First-principles data

crystal, case, method, remark, oxygen-17 quadrupolar coupling C_Q [MHz], electric field gradient asymmetry parameter
amorphous InGaZnO4 of low density (5.24 g/cm³), "O atom (bonded to 2 In and 2 Zn; to 2 In and 1 Zn without the defect; 3.57 Å from the defect) at an O vacancy (charge +2; the missing O was bonded to 1 In, 1 Ga and 1 Zn; nearest metals Ga at 2.1 Å, In at 2.4 Å, Zn at 2.4 Å, Zn at 2.8 Å and In at 3.2 Å)", r²SCAN, such values missed their lab check; a learned potential made the glass, 3.38, 0.83